Calculated properties

We ran PBEsol on Cu4CaLi [Cmmm] (+1.5% biaxial strain in the (100) plane) and found that its average DOS within approximately ±0.2 eV of the Fermi level is 0.396 states/eV per atom.

We ran PBEsol on PdCo [R-3m] and found that its average DOS within approximately ±0.2 eV of the Fermi level is 1.082 states/eV per atom, its ⟨vF⟩ is 3.560 10⁵ m/s, its spin polarization P close to the Fermi level is -73.42 % and its largest local spin magnetic moment μ_spin is 1.909 Bohr magnetons. Measurements on PdCo (phase not stated) find an ordered moment of 2 μB (for Co, neutron diffraction).

We ran LAK on TiNbAlC [P-3m1] (+1.5% biaxial strain in the (0001) plane) and found that its average DOS within approximately ±0.2 eV of the Fermi level is 0.303 states/eV per atom.

When NbZrPbSnO6 [Imm2] (+3% uniaxial strain along [100]) is calculated with PBEsol, the average DOS within approximately ±0.2 eV of the Fermi level is 0.276 states/eV per atom, the strain-induced change in total energy is 3.524 meV/atom and the uniaxial stress (+ tensile, − compressive) is 2.434 GPa.

We ran revPBE on TaRuBa2O6 [Fm-3m] and found that its average DOS within approximately ±0.2 eV of the Fermi level is 0.350 states/eV per atom, its spin polarization P close to the Fermi level is -83.94 % and its largest local spin magnetic moment μ_spin is 0.761 Bohr magnetons.

We ran PBEsol on Ni2Pd [C2/c] (-0.8% biaxial strain in the (010) plane) and found that its average DOS within approximately ±0.2 eV of the Fermi level is 1.590 states/eV per atom, its spin polarization P close to the Fermi level is -80.40 %, its largest local spin magnetic moment μ_spin is 0.774 Bohr magnetons, its strain-induced change in total energy is 2.005 meV/atom and its mean in-plane stress σ∥ (positive = tensile) is -3.098 GPa.

When ZrWS3Se [P3m1] (+2.4% biaxial strain in the (0001) plane, other dimensions held) is calculated with LDA (remark: doubtful), the average DOS within approximately ±0.2 eV of the Fermi level is 0.216 states/eV per atom.

We ran PBE on Co3Fe [Pmm2] (-3% biaxial strain in the (010) plane) and found that its average DOS within approximately ±0.2 eV of the Fermi level is 1.093 states/eV per atom, its ⟨vF⟩ is 2.322 10⁵ m/s, its spin polarization P close to the Fermi level is -67.27 %, its largest local spin magnetic moment μ_spin is 2.453 Bohr magnetons, its strain-induced change in total energy is 30.05 meV/atom and its mean in-plane stress σ∥ (positive = tensile) is -15.57 GPa.